{"formula": "TlTaSe2", "sg": "P-6m2", "xc": "r²SCAN", "density [g/cc]": 9.00, "energy relative to competing phases [meV atom⁻¹]": 17, "cohesive energy [eV atom⁻¹]": 4.53, "N(EF) [per eV per atom]": 0.47}